gamma-tin nitride
functional: RPA@r²SCAN
heat of formation: 0.08 eV/atom

In7P2As2Sb3 (space group Cm), bismuth incorporated on the arsenic sublattice (site 2 of 2), 1 out of 6
functional: MS1
calculated HOMO-LUMO energy gap ΔE_HL: 0.000 eV

PdIn2 (space group I4/mcm), (100) surface, 13.1 Å film
functional: MACE-MPA-0 (machine-learned potential)
γ_surf: 0.76 J/m²

Rb2AgTaS4 (space group P-1), selenium incorporated on the sulfur sublattice, 1 out of 16
functional: r²SCAN+D3(BJ)
calculated largest gap near E_F: 2.801 eV
calculated HOMO-LUMO energy gap ΔE_HL: 2.801 eV

Cs2NaMnH6 (space group P-3m1), (11-20) surface plane, 12.4 Å slab
functional: optB86b-vdW
highest spin magnetic moment among all atomic sites: 2.157 μ_B

Ga8N7P (space group Cm), neutral gallium vacancy defect (site 5 of 6), 32-atom host supercell, chemical potentials taken from the elemental phases
functional: DFT-LDA
remark: doubtful: it includes the strain energy of another functional's geometry
E_f: 6.91 eV

Heusler FeCo2Ge (space group Fm-3m), lead incorporated on the germanium sublattice, dopant: Pb, 25%
functional: PBEsol+SOC
D(E) averaged from about 0.4 eV below to about 0.4 eV above E_F: 1.123 states/eV per atom
total spin magnetic moment of the cell: 21.59 μ_B
highest spin magnetic moment among all atomic sites: 2.827 μ_B
maximum magnitude of the site-projected orbital moment: 0.087 μ_B

SrCuCrS3 (space group P21/m), neutral interstitial copper, 24-atom supercell
functional: HSE
remark: doubtful
calculated largest gap near E_F: 0.492 eV

SrAu2Zn2 (space group P4/nmm), (100) surface plane, 9.0 Å slab
functional: DFT-LDA
vacuum work function: 3.40 eV

BaMoO3 (space group P63/mmc), bismuth incorporated on the molybdenum sublattice, 1 out of 8
functional: r²SCAN+SOC
D(E) averaged from about 0.4 eV below to about 0.4 eV above E_F: 0.358 states/eV per atom

L10 CoPt (space group P4/mmm), Mn substituting for Co, 25% Mn
functional: HSE
remark: doubtful: the cell isn't fully relaxed
D(E) averaged from about 0.4 eV below to about 0.4 eV above E_F: 0.380 states/eV per atom
spin polarization near E_F: -46.12 %
total spin magnetic moment of the cell: 12.45 μ_B
highest spin magnetic moment among all atomic sites: 4.321 μ_B

BaPd5Au7 (space group C2), neutral gold vacancy defect (next to 7 Au, 1 Ba and 6 Pd), 26-atom host supercell, chemical potentials taken from the elemental phases
functional: vdW-DF2
remark: doubtful: it includes the strain energy of another functional's geometry
E_f: 0.01 eV

sodium tellurite (space group P21/c), selenium incorporated on the oxygen sublattice (site 3 of 3), 1 out of 24
functional: r²SCAN0
calculated largest gap near E_F: 5.110 eV
calculated HOMO-LUMO energy gap ΔE_HL: 5.110 eV

A15 V3Au, arsenic incorporated on the gold sublattice, 1 out of 8
functional: GGA-PBEsol
energy of substitution: -1.82 eV

zirconium trisulfide (space group P21/m), magnesium incorporated on the zirconium sublattice, 1 out of 8
functional: r²SCAN+D3(BJ)-ATM
energy of substitution: 4.25 eV

PtNb2Se6 (space group C2/m), two-dimensional crystal, 2L
functional: r²SCAN+D3(BJ)
avg. NN distance r_NN: 2.525 angstrom
geometric thickness (center to center of the outermost atoms): 10.09 angstrom
average layer-to-layer distance: 6.213 angstrom

LaRuCoB2 (space group I-4m2), neutral interstitial lanthanum, 25-atom supercell
functional: GGA-PBEsol
D(E) averaged from about 0.4 eV below to about 0.4 eV above E_F: 0.463 states/eV per atom

LaYRu2Zn (space group Cm)
functional: r²SCAN
D(E) averaged from about 0.4 eV below to about 0.4 eV above E_F: 0.726 states/eV per atom

BaLa8Ir4 (space group P-1), neutral interstitial lanthanum, 26-atom host supercell, chemical potentials taken from the elemental phases
functional: r²SCAN
E_f: 0.86 eV

RuPt5 (space group P4/mmm)
functional: rev-vdW-DF2
D(E) averaged from about 0.2 eV below to about 0.2 eV above E_F: 1.425 states/eV per atom

YAgS2 (space group C2/m), neutral yttrium vacancy defect, 32-atom host supercell, chemical potentials taken from the elemental phases
functional: TM
remark: doubtful: it includes the strain energy of another functional's geometry
E_f: 8.48 eV

Hf2Zn3, (001) surface slab, around 8 angstroms thick, outermost zinc swapped out for mercury
functional: GGA-PBEsol
avg. NN distance r_NN: 2.694 angstrom
geometric thickness (center to center of the outermost atoms): 7.461 angstrom
distance from a substituted site to the nearest host atom in the film: 2.804 angstrom

cadmium indate (space group I41/amd), lithium incorporated on the indium sublattice, 1 out of 8
functional: GGA-PBEsol
total spin magnetic moment of the cell: 2 μ_B
highest spin magnetic moment among all atomic sites: 0.236 μ_B

Ta4Nb (space group I4/m), (001) surface plane, 11.5 Å slab
functional: GGA-PBEsol
vacuum work function: 3.82 eV